Calculated properties

Formula  Space group  Case  Functional  Remark  Result
anatase (TiO2)  -  Y-for-Ti substitution adjacent to interstitial H (Y_{Ti}–H_{i}), charge +1, spin 1/2, about Cs symmetry, nucleus: Y with 6 O at 2.14 to 2.34 Å, part of the defect, 2.34 Å from the atom with the most spin  DD-PBE0 on HSE06 geometries  a lower, rearranged state exists; the isotropic part lacks core polarization  isotropic hyperfine constant a of yttrium-89 4.49 MHz; axial component b of the ⁸⁹Y hyperfine tensor (where A∥ = a + 2b) -0.42 MHz
amorphous indium zinc oxide with an atomic In:Zn ratio of 1:2  -  Zn atom (bonded to 4 O; 3.43 Å from the defect) at interstitial H (charge -1; as a hydroxyl; nearest metals Zn at 2.3 Å, In at 2.4 Å, Zn at 2.5 Å, Zn at 2.6 Å and In at 3.1 Å)  r2SCAN  such values missed their lab check; a learned potential made the glass; it may ionize in a larger cell; metals trap two of the electrons, and in HSE06 such forms are almost never as stable as charge +1; includes a lasting rearrangement of the glass; the sign means little, as η is near 1  ⁶⁷Zn C_Q -7.9 MHz; electric field gradient asymmetry parameter 0.91
freestanding HfO2 membrane with (010) faces and 6 cation layers, derived from the polar oIII polymorph (Pca2_1)  -  polar axis ∥ c, biaxial strain ε = -1.5%, uncapped  HSE06 on r²SCAN+rVV10 geometries  not checked against measurements; it may have no barrier to the lower form; only metastable  specific surface energy (mean of both faces, relative to the equally strained crystal) 1.97 J m-2; total energy minus that of the strain-free bulk P21/c structure 617.9 meV per cation; absolute difference in E_vac between the top and bottom surfaces 0.00 eV
HI adsorbed on Si-terminated tetragonal WSi2(112) precovered with 14.5 F per nm²  -  1.24 nm² cell  r²SCAN+rVV10//rev-vdW-DF2  the same calculation in rev-vdW-DF2 missed its lab check on clean surfaces; the surface itself rearranges; the layer rearranges into a lower form than its reference; the layer has a lower arrangement that the search missed; may include a further rebuilding of the surface  adsorption energy (negative values indicate binding) -0.27 eV
a-In-Ga-Zn-O (In:Ga:Zn = 1:4:1) containing an Cl_i defect  -  at a site where it rests at charge -1 as a chloride ion, with Cl bonded to Zn at 2.50 Å, In at 2.60 Å, Zn at 2.66 Å, Fermi level at the conduction band minimum, against ½Cl2  r2SCAN  a learned potential made the glass; not checked against measurements; one site in one model  formation energy in charge state -1 -1.05 eV
amorphous SiO2 with 4.1 OH per nm²  -  band of the Si-C stretch of CH2 bonded to C and Si (mixed with the skeletal bend at Si bonded to C, two Cl and O; symmetric Si-O stretch of O bonded to two Si; one mode per cell) at the reacting site after the step O-H* + Si(nPr)Cl3 → O-Si(nPr)Cl2* + HCl, 1.5 nm² cell  rev-vdW-DF2  one small patch, and a learned potential made the glass; the product may have lower forms  mean length of the bonds involved in the stretch 1.851 Å
near-interface As dangling bond with two As-Ga back bonds in Al2O3/As-terminated GaAs(001)  -  0.7 Å into the GaAs from interface 1, the upper As-terminated (001) face of GaAs against Al2O3, total charge 0, reaction: As-H → bare As + H on a nearby anion  r²SCAN + harmonic transition-state theory  one path at one site in one model; only H's modes are counted; no tunnelling; not checked against measurements  deuterium kinetic isotope effect (k_H/k_D) on the forward rate constant at 125 °C 2.1; deuterium kinetic isotope effect (k_H/k_D) on the forward rate constant at 400 °C 1.7; reverse H/D kinetic isotope effect at 125 °C 3.7; reverse H/D kinetic isotope effect at 400 °C 2.2
ordered AlSb0.75As0.25  #215  interstitial Ni (Ni_{i}), ordered alloy, chemical potentials referenced to the elemental phases  HSE06  a lower state may be missing; a hybrid suits this metal reservoir poorly; not checked against measurements  defect formation energy E^f for a mid-gap Fermi level 0.85 eV; favoured charge state with the Fermi energy at the middle of the band gap 1 e; formation energy (charge +1, Fermi level at VBM) 0.14 eV; formation energy (charge 0, Fermi level at VBM) 0.88 eV
GaN(0001) with three NH2 and one NH3 per four outermost Ga atoms, one on each  -  O atom (in C5HF6O2, which has no bond to the surface; bonded to C; accepting an H bond from N; one of 2 alike) of reacted hexafluoroacetylacetone (enol) (split into C5HF6O2 (with no bond to the surface) and H (on N)), adsorbate coverage of 0.95 per nm²  PBEsol ΔSCF on r²SCAN+rVV10 geometries  not checked against measurements; the slab has an unscreened polarization field; other products may be lower  core-level O 1s binding-energy shift relative to O bonded to C in gaseous Hhfac -3.65 eV
wurtzite CdSe (P63mc) with Al on 1.39% of the Cd sites (2.4×10²⁰ cm⁻³)  -  periodic array of neutral dopants, at the undoped r2SCAN+rVV10 lattice  r2SCAN  not checked against measurements  SOC-induced change in E_F − E_CBM (undoped host, rigid-band approximation, same electron concentration) 0.003 eV
hydroxylated monoclinic ZrO2(-111), with 4.5 bridging OH per nm²  -  N atom (bonded to 2 C and Ti, and to Zr of the surface; N-C 1.47 Å, N-Ti 2.00 Å, N-surface Zr 2.44 Å) of intact adsorbed Ti(NMe2)4, coverage 0.75 per nm²  r²SCAN ΔSCF on r²SCAN+rVV10 geometries  its lab check passed, but had no case like this; a bond of the surface opens  N 1s BE (vs. E_vac of the adsorbate-free surface, one-point calibration to experiment) 402.88 eV
a 6-atom Mn cluster on bare ZrN(100)  -  unreacted with the surface  PBEsol  the same calculation in r2SCAN+rVV10 missed its lab check  energy of the heaped or upright form relative to the flat-lying form -1.21 eV
AlN  -  Mo-for-Al substitution (Mo_{Al}), charge -1, spin 2, about C1 symmetry, nucleus: N with 3 Al at 1.82 to 1.84 Å and 1 Mo at 2.18 Å, 2.18 Å from the atom with the most spin  r²SCAN on HSE06 geometries  -  Voronoi atomic spin population ρ 0.155 electrons
GaSb  #216  compressed along the [111] axis, cell otherwise free to relax  r2SCAN  past the first instability in r2SCAN  frequency of the softest non-translational phonon mode in a small supercell under 16% compressive strain (negative values denote imaginary modes) -0.41 THz; frequency of the softest non-translational phonon mode in a small supercell under 18% compressive strain (negative values denote imaginary modes) -0.71 THz
Ti2CN  #141  Y-for-Ti substitution (Y_{Ti}), chemically ordered alloy  PBEsol on r²SCAN geometries  not checked against measurements  defect formation energy of dissolved Y, chemical potentials fixed by bulk Y and bulk Ti 2.43 eV
monoclinic Ga2O3  -  Ta-for-Ga substitution (Ta_{Ga}), 6-fold O-coordinated Ga site, mean distance 2.00 Å, total magnetic moment 0 μB for q = +2 and 1 μB for q = +1  HSE06  from an extrapolated curve; such barriers missed their lab check, and real ones can be far lower  classical electron capture barrier at charge +2 from the configuration coordinate diagram 0.12 eV; Marcus barrier height for electron trapping at the defect with charge +2 0.12 eV
H-covered Ru(0001) (θ = 1 ML, fcc sites)  -  C atom (in C8H22N2Si; bonded to 3 H and C; C-C 1.53 Å) of reacted SiH2(NHtBu)2 (turned into C8H23N2Si (with H from the slab, on Ru)), adsorbate coverage of 0.63 per nm²  r²SCAN on r²SCAN+rVV10 geometries  other products may be lower  ground-state q_Bader(C) 0.00 e
Ti5Si3  P63/mcm  H trapped at a vacancy of Si, H next to 3 Ti  r2SCAN  rough, from a coarse k-mesh  defect relaxation volume -3.8 Å^3
Si on Ga's site with added H near the interface of Al2O3 on Al0.25Ga0.75N(0001)  -  in the Al0.25Ga0.75N, 3.4 Å away from interface 1 with Al2O3, gallium face (0001)  r2SCAN  one site in one model; the passivant doesn't stay bonded at the defect; not checked against measurements  energy change upon passivation, with atoms supplied by or released as H2 molecules and the Fermi energy at the center of the Al0.25Ga0.75N bandgap (negative when exothermic) 1.32 eV
Co  Fm-3m  Ar migration by the interstitial mechanism, ferromagnetic, at the highest saddle for diffusion in three dimensions, Ar next to 6 Co, host Co displaced off the lattice sites  RPBE  -  lower Ar vibrational frequency ħω normal to the jump path in a rigid host lattice 34 meV; higher Ar vibrational frequency ħω normal to the jump path in a rigid host lattice 41 meV
ordered Hf0.5Zr0.5O2  #7  Sc-for-Hf substitution adjacent to a Ti-for-Hf substitution (Sc_{Hf}–Ti_{Hf}), polar orthorhombic phase, Hf and Zr in alternate (001) planes, charge 0, spin 1/2, about C1 symmetry, nucleus: O with 1 Ti at 1.86 Å, 1 Zr at 2.26 Å and 1 Hf at 2.41 Å, 2.4 Å from the atom with the most spin  r²SCAN on HSE06 geometries  a lower, rearranged state exists; the sign means little, as η is near 1  ¹⁷O nuclear quadrupole coupling e²Qq/h 2.50 MHz
otherwise clean GaAs(110) surface  -  reaction CH3* + H* → CH4(g) (recombinative desorption) at two bonded surface atoms (Ga-CH3 and N-H), slab model with a 1.35 nm² lateral cell  transition-state theory on r²SCAN+rVV10  this method missed its lab check on barriers  decadic logarithm of the kinetic constant for passing over the barrier, k in s⁻¹, at 400 °C -1.0; decadic logarithm of the kinetic constant for passing over the barrier, k in s⁻¹, at 550 °C 1.6; decadic logarithm of the kinetic constant for passing over the barrier, k in s⁻¹, at 700 °C 3.4
Al3Ni2  #164  vacancy-mediated Fe diffusion, substitutional on the Ni site, paired with V_Ni  PBEsol on r²SCAN geometries  the same calculation in r2SCAN missed its lab check; the whole cell distorts, so it may depend on the cell's size  activation energy of diffusion at a fixed vacancy concentration 2.71 eV
zinc-blende AlAs  F-43m  C on As's site next to a vacancy of As, charge +2  r2SCAN  -  Q_Al (Bader, single atom at r = 4.9 Å from the defect centre) 1.89 e; average partial charge from Bader analysis of 4 arsenic atoms 5.2 Å away from the defect center -1.98 e; average partial charge from Bader analysis of 3 arsenic atoms 5.4 Å away from the defect center -1.99 e; Q_As (Bader, single atom at r = 5.9 Å from the defect centre) -1.98 e; Q_As (Bader, single atom at r = 6.1 Å from the defect centre) -1.99 e
As2Se3  #12  interstitial Li (Li_{i})  DD-RSH-CAM  the carriers may be the host's own; a lower state may be missing; a further charge may be stable; this method missed its lab check  single stable charge state of the dopant 1 e
amorphous indium gallium oxide with an atomic In:Ga ratio of 1:2  -  Ga atom (neighbours O at 1.86, 1.87, 1.88, 1.95 and 2.06 Å; nearest metal Ga at 3.02 Å), quenched sample no. 8, free of defects  LAK ΔSCF on r²SCAN geometries  not checked against measurements; a learned potential made the glass  gallium 2p core-level binding energy minus its mean value in the film without defects -0.25 eV
thermal ALD of Ni on Ni(111) from Ni(dmap)2, then HCOOH  -  doses: 10 Pa for 2 s then 100 Pa for 10 s, with 5 s purges, dmap: 1-dimethylamino-2-propoxide  a mean-field microkinetic model on rev-vdW-DF2 (worse than guessing on published processes)  this model missed its lab check; may miss an oxide, with no Hubbard U; the model has no sink for the precursor's carbon, so any that stays limits growth; no growth of Ni, with solid C favoured; that may be false, as this functional puts deposition too far uphill; the precursor alone deposits more if its residues can form a compound  net Ni atom uptake per ALD cycle at 200 °C 0.14 atoms/nm²
rhombohedral AlLaO3  #167  Mg-for-Al substitution adjacent to a Si-for-Al substitution (Mg_{Al}–Si_{Al}), lowest-energy configuration for each charge state  HSE06  rough, as the host's stress is far from linear; the supercell may bias an open shell's anisotropy; not checked against measurements  (+2/+1) charge transition level above the VBM at -1.5% hydrostatic volume change 0.097 eV; (+2/+1) charge transition level above the VBM at +1.5% hydrostatic volume change 0.145 eV; thermodynamic transition level ε(+2/+1) relative to the valence band maximum under +2% biaxial strain in the (001) plane 0.158 eV; ε(+2/+1) − E_VBM for the lowest-energy orientation under [100] uniaxial stress at -1% strain 0.022 eV; ε(+2/+1) − E_VBM for the lowest-energy orientation under [100] uniaxial stress at +1% strain 0.098 eV
ζ-Nb2O5  -  Pt-for-Nb substitution (Pt_{Nb})  r2SCAN  -  Bader charge on Pt for defect charge state q = +2 2.13 e; Bader charge on Pt for defect charge state q = +1 2.05 e; Bader charge on Pt for defect charge state q = 0 1.91 e; Bader charge on Pt for defect charge state q = -1 1.81 e; Bader charge on Pt for defect charge state q = -2 1.60 e; Bader charge on Pt for defect charge state q = -3 1.38 e
bare (110)-oriented Mo  -  band of the C-H stretch of CH bonded to two C and Mo (one mode per cell) at the reacting site after the step RuCp2 → Ru(C5H5)* + C5H5*, computational cell 1.1 nm² in area  r²SCAN+rVV10  the product may have lower forms  mean length of the bonds involved in the stretch 1.082 Å; Cartesian harmonic force constant k coupling the two atoms along their bond 33.4 eV/Å²
oxygen vacancy near the interface of germanium (001) with GeO2  -  5.1 Å into the amorphous GeO2 from interface 2, total charge 0, reaction: Ge-Ge + a free H atom → Ge• + H-Ge, or a bridge of H  r²SCAN+rVV10  one path at one site in one model; the start was held apart, and is no minimum; may include a change elsewhere in the stack; not checked against measurements  ΔE_rxn -2.15 eV
gaseous ScCl3(SMe2)  -  name: trichloro(dimethyl sulfide)scandium  binary-encounter-Bethe (BEB) theory on G0W0 levels//ωB97X-D3(BJ)  not checked against measurements  electron-impact ionization rate constant (Maxwellian EEDF, T_e = 2 eV) 4.9e-16 m³/s; electron-impact ionization rate constant (Maxwellian EEDF, T_e = 3 eV) 4.6e-15 m³/s; electron-impact ionization rate constant (Maxwellian EEDF, T_e = 5 eV) 3.2e-14 m³/s; electron-impact ionization rate constant (Maxwellian EEDF, T_e = 10 eV) 1.7e-13 m³/s